Computed values

Crystal & Theory & Remark & Dissociation energy D_0 [eV] \\
\hline
Sn(SiCl$_3$)Cl$_3$⁺ → SiCl$_3$⁺ + SnCl$_3$ (gas phase) & ωB97M-V//ωB97X-D3(BJ) & not checked against measurements & 0.49 \\
gas-phase dissociation SnMe2(NH2)2⁺ → SnMe(NH2)2 + CH3⁺ & ωB97M-V//ωB97X-D3(BJ) & not checked against measurements & 4.51 \\